Calculated properties

rev-vdW-DF2 run on Mo2W2Se7Te (Pm), (100) plane strained biaxially by +1.5%, remaining dimensions unchanged finished: nearest-neighbor distance averaged over all atoms = 2.566 Å, shortest Te nearest-neighbour distance = 2.722 Å, longest Te–neighbour distance in the first coordination sphere = 2.730 Å